Computed values

Within DFT (LDA), Ge3 Si1 [R3m, No. 160] (ε_biax = +3% in the (0001) plane) is found to have a strain energy per atom of 21.09 meV atom⁻¹ and an average in-plane stress (tensile positive) of 4.831 GPa. Cd2 Hg1 S2 Se1 [I-4m2, No. 119] was studied in PET-OMAD-S (machine-learned potential), where its K_0 equals 56 GPa.